film of Dy2Sr2O5 on GaN
functional: r2SCAN
remark: a learned potential made the glass
density of the insulating layer: 5.963 g/cc
electronic dielectric constant of the gate insulator: 3.427

amorphous P2Ti2O9 on 4H-SiC
functional: r2SCAN
remark: a learned potential made the glass
density of the insulating layer: 2.395 g/cc
electronic dielectric constant of the gate insulator: 2.938